First-principles data

With PBEsol, we obtain for Ti3Sn (Pm-3m) (+1.6% equibiaxial strain in (001)) an average Fermi velocity of 1.886 10⁵ m/s, an energy relative to the unstrained structure of 1.295 meV/atom and an average in-plane stress (σxx + σyy)/2 (tensile > 0) of 0.514 GPa.